* a-HfO₂ (6.7 F/nm²), surface O atom (bonded to 3 Hf, and to B of the adsorbate; 3.0 Å below the adsorbate-free surface's top heavy atom) beside intact adsorbed BCl3, coverage 0.84 per nm²: r²SCAN+rVV10 (remark: one small patch, and a learned potential made the glass; the surface is metastable, as it has a lower form) minimum O–Hf bond length 2.23 angstrom, longest O-Hf bond distance 2.36 angstrom, interatomic distance of the O-B bond (substrate to adsorbate) 1.45 angstrom